Crystal; Space group; Case; Functional; Remark; E_form [eV]
Hf3Co2Ga4; P3; neutral Co vacancy (next to 6 Ga and 3 Hf), 27-atom cell, from the pure elements; r2SCAN; -; 1.35
LiSnBr3; -; neutral V_Sn in a sheet, relative to the pure elements, supercell of 20 atoms; r2SCAN; -; 1.92
Al4CN2O; I-42m; neutral V_O, relative to the pure elements, supercell of 40 atoms; HSE06; doubtful: it includes the strain energy of another functional's geometry; 6.59
CsZnAs; P-6m2; neutral As_i, relative to the pure elements, supercell of 36 atoms; r2SCAN+rVV10; -; 1.40
CdZn5SeTe5; P3m1; neutral V_Cd, relative to the pure elements, supercell of 48 atoms; MACE-MPA-0 (machine-learned potential); -; 2.08
ZrAgCu; P-6m2; neutral Zr vacancy, 36-atom cell, from the pure elements; r2SCAN; -; 2.33
Ga6Se5S; P3m1; neutral Se_i, relative to the pure elements, supercell of 36 atoms; LDA; doubtful: it includes the strain energy of another functional's geometry; 1.46
YCuAs2; C2/m; neutral Cu_i, relative to the pure elements, supercell of 32 atoms; PBEsol; doubtful; 0.39